- N on O's site near the interface of amorphous SiO2 on amorphous InGaZnO4, 1.3 Å into the amorphous InGaZnO4 from interface 1, at a site bonded to 1 Ga + 2 In: r2SCAN (remark: one site in one model; one charge is only metastable; the glass itself may hold the carrier; includes a wider rearrangement of the stack; not converged with the cell's size; an unsure charge correction; the same calculation in HSE06 missed its lab check) (+4/+3) charge transition level above the a-InGaZnO4 VBM 1.59 eV